Calculated properties

When Sc4Ir7Ga6 (Im-3m) is calculated with r2SCAN, the electronic density of states N(EF) with SO coupling is 0.43 per eV per atom.
We ran r²SCAN+rVV10 on LaZrSb2 (R-3m) and found that its electronic density of states N(EF) with SO coupling is 0.57 per eV per atom.
We ran r2SCAN on Hf2Zn3Ga3 (#47) and found that its electronic density of states N(EF) with SO coupling is 0.22 per eV per atom.
When B2 TiPt is calculated with r2SCAN, the electronic density of states N(EF) with SO coupling is 1.22 per eV per atom and the spin-orbit-corrected cohesive energy E_coh is 5.72 eV/atom.
We ran r²SCAN+rVV10 on Sr3Bi2O (#63) and found that its electronic density of states N(EF) with SO coupling is 0.18 per eV per atom.
We ran r2SCAN on Fe2RuPt8 (C2/m) and found that its electronic density of states N(EF) with SO coupling is 0.82 per eV per atom and its spin-orbit-corrected cohesive energy E_coh is 5.28 eV/atom.
We ran r2SCAN on Mg2FeRh4Sn (P4/mmm) and found that its electronic density of states N(EF) with SO coupling is 0.21 per eV per atom.
When La2Mg4RhIr (#38) is calculated with r2SCAN, the electronic density of states N(EF) with SO coupling is 0.66 per eV per atom and the spin-orbit-corrected cohesive energy E_coh is 3.75 eV/atom.
We ran r2SCAN on Sr2MgAu4Ge3 (#115) and found that its electronic density of states N(EF) with SO coupling is 0.42 per eV per atom.
When Ti2Ni2IrCuAl2 (P-4m2) is calculated with r2SCAN, the electronic density of states N(EF) with SO coupling is 0.60 per eV per atom and the spin-orbit-corrected cohesive energy E_coh is 5.14 eV/atom.
When HfPdPtCu (I-4m2) is calculated with r2SCAN, the electronic density of states N(EF) with SO coupling is 0.35 per eV per atom.
When TaNbMoRh (#99) is calculated with r2SCAN, the electronic density of states N(EF) with SO coupling is 0.74 per eV per atom.